Simulation summary

r2SCAN+rVV10 run on brookite TiO2 with 2 Bi substituting for Ti and 1 O vacancy per 16 formula units, relaxed to zero stress, lowest-energy configuration sampled (remark: this method missed its lab check; the rutile cell can't hold a distortion that may lower it; these methods wrongly put other TiO2 phases below rutile; the brookite cell's phonons weren't tested) finished: energy relative to rutile = -48.3 meV per formula unit
HSE06 on r2SCAN+rVV10 geometries run on Ce-substituted anatase TiO2 (2 Ce on Ti sites per 8 formula units), one special quasirandom structure, stress-free (remark: the same calculation in r2SCAN+rVV10 missed its lab check; the rutile cell is partly reconstructed; the anatase cell is partly reconstructed; these methods wrongly put other TiO2 phases below rutile) finished: energy relative to rutile = -191.2 meV per formula unit
DFT (PBEsol) run on α-PbO2-type TiO2 with 2 Al and 2 Ta both substituting for Ti per 8 formula units, relaxed to zero stress, lowest-energy configuration sampled (remark: the same calculation in r2SCAN+rVV10 missed its lab check; these methods wrongly put other TiO2 phases below rutile; the α-PbO2-type cell's phonons weren't tested) finished: energy relative to rutile = -55.5 meV per formula unit
HSE06 on r2SCAN+rVV10 geometries run on α-PbO2-type TiO2 with 1 Ca and 2 Ta both substituting for Ti per 16 formula units, relaxed to zero stress, lowest-energy configuration sampled (remark: the same calculation in r2SCAN+rVV10 missed its lab check; the rutile cell can't hold a distortion that may lower it; these methods wrongly put other TiO2 phases below rutile; the α-PbO2-type cell's phonons weren't tested) finished: energy relative to rutile = -26.5 meV per formula unit
DFT (LDA) run on anatase TiO2 with 1 Ba for Ti and 2 interstitial H in 16 formula units, lowest arrangement found, stress-free (remark: the same calculation in r2SCAN+rVV10 missed its lab check; the rutile cell is partly reconstructed; the rutile cell can't hold a distortion that may lower it; these methods wrongly put other TiO2 phases below rutile) finished: energy relative to rutile = -85.4 meV per formula unit
r2SCAN+rVV10 run on α-PbO2-type TiO2 with 1 Ga and 1 P both substituting for Ti per 8 formula units, relaxed to zero stress, lowest-energy configuration sampled (remark: this method missed its lab check; the α-PbO2-type cell is partly reconstructed; these methods wrongly put other TiO2 phases below rutile; the α-PbO2-type cell's phonons weren't tested) finished: energy relative to rutile = -24.0 meV per formula unit
DFT (PBEsol) run on defective TiO2 (structure type α-PbO2) with 1 O missing and 2 Ti substituted by Sc in 8 f.u., relaxed to zero stress, lowest-energy configuration sampled (remark: the same calculation in r2SCAN+rVV10 missed its lab check; the α-PbO2-type cell is partly reconstructed; these methods wrongly put other TiO2 phases below rutile; the α-PbO2-type cell's phonons weren't tested) finished: energy relative to rutile = -14.4 meV per formula unit
DFT (LDA) run on defective TiO2 (structure type α-PbO2) with 1 O missing and 1 Ti substituted by Mg in 12 f.u., relaxed to zero stress, lowest-energy configuration sampled (remark: the same calculation in r2SCAN+rVV10 missed its lab check; these methods wrongly put other TiO2 phases below rutile; the α-PbO2-type cell's phonons weren't tested) finished: energy relative to rutile = -12.7 meV per formula unit
DFT (PBEsol) run on Te-substituted α-PbO2-type TiO2 (3 Te_Ti per 8 f.u.), one special quasirandom structure, stress-free (remark: the same calculation in r2SCAN+rVV10 missed its lab check; the α-PbO2-type cell is partly reconstructed; these methods wrongly put other TiO2 phases below rutile; the α-PbO2-type cell's phonons weren't tested) finished: energy relative to rutile = -13.6 meV per formula unit
DFT (LDA) run on α-PbO2-type TiO2 with 1 Mg and 2 Ta both substituting for Ti per 16 formula units, relaxed to zero stress, lowest-energy configuration sampled (remark: the same calculation in r2SCAN+rVV10 missed its lab check; the rutile cell can't hold a distortion that may lower it; these methods wrongly put other TiO2 phases below rutile; the α-PbO2-type cell's phonons weren't tested) finished: energy relative to rutile = -26.5 meV per formula unit
r2SCAN+rVV10 run on TiO2:P,N (α-PbO2 structure, 2 P_Ti and 2 N_O per cell of 8 f.u.), relaxed to zero stress, lowest-energy configuration sampled (remark: this method missed its lab check; the rutile cell is partly reconstructed; the α-PbO2-type cell is probably only metastable; these methods wrongly put other TiO2 phases below rutile; the α-PbO2-type cell's phonons weren't tested) finished: energy relative to rutile = 10.7 meV per formula unit
HSE06 on r2SCAN+rVV10 geometries run on anatase-type TiO2 with Ti-site co-doping by 1 Ga and 1 Ta per 8 formula units, relaxed to zero stress, lowest-energy configuration sampled (remark: the same calculation in r2SCAN+rVV10 missed its lab check; these methods wrongly put other TiO2 phases below rutile) finished: energy relative to rutile = -79.0 meV per formula unit